Ag2HgGeS2Te2 in C2
functional: DFT (r2SCAN)
remark: without LO-TO splitting
ω_max(Γ): 356 1/cm

tetragonal CHN in I4mm
functional: rVV10
remark: without LO-TO splitting
ω_max(Γ): 3110 1/cm

TaVN2 in Pmma
functional: DFT (PBEsol)
remark: without LO-TO splitting
ω_max(Γ): 647 1/cm

V5Mo in C2/m
functional: hybrid DFT (HSE06)
remark: doubtful: it relaxed to a cell whose proportions differ from the given one's by over 8%; without LO-TO splitting
ω_max(Γ): 295 1/cm

CaCuSb in P6_3/mmc
functional: AM05
remark: without LO-TO splitting
ω_max(Γ): 233 1/cm

Cs3NbSeTe3 in R3m
functional: PET-OMat-S (machine-learned potential)
remark: without LO-TO splitting
ω_max(Γ): 309 1/cm

Ga3AlP2Sb2 in P3m1, +2% [11-20] uniaxial strain
functional: DFT (PBEsol)
remark: without LO-TO splitting
ω_max(Γ): 414 1/cm

SrMg2Sn2 in I4/mmm
functional: DFT (PBEsol)
remark: without LO-TO splitting
ω_max(Γ): 244 1/cm

Ga2AlIn2As5 in R3m
functional: PET-OMat-S (machine-learned potential)
remark: without LO-TO splitting
ω_max(Γ): 348 1/cm

WMoSe4 in Cm, at 4 GPa
functional: PET-OMAD-S+D3(BJ) (machine-learned potential)
remark: without LO-TO splitting
ω_max(Γ): 353 1/cm

In3AlAs4 in Pmm2
functional: DFT (PBEsol)
remark: without LO-TO splitting
ω_max(Γ): 339 1/cm

NaLi2BrI2 in I4/mmm, at 1 GPa
functional: AM05
remark: without LO-TO splitting
ω_max(Γ): 183 1/cm

Cd4Cl3FAt4 in I-42m
functional: HSE06+D3
remark: without LO-TO splitting
ω_max(Γ): 294 1/cm

Ca5Pd in P-62m
functional: hybrid DFT (HSE06)
remark: without LO-TO splitting
ω_max(Γ): 202 1/cm

NaGaH4 in F-43m
functional: GAM
remark: without LO-TO splitting
ω_max(Γ): 1817 1/cm

HfZrPtS6 in P3m1, under biaxial strain of +1.5% in the (0001) plane
functional: r2SCAN+D3(BJ)
remark: without LO-TO splitting
ω_max(Γ): 349 1/cm